Calculated properties

crystal  symmetry  theory  density [g/cm³]  mean distance to the nearest neighbour [Å]  lattice constant a [Å]  lattice constant c [Å]  mean distance from La to its 6 nearest neighbours [Å]  mean distance from Y to its 6 nearest neighbours [Å]
La$_{2}$Y$_{6}$Ge$_{3}$Se$_{5}$  R$\bar{3}$m  GGA-PBEsol  5.899  2.889  8.280  20.25  2.926  2.927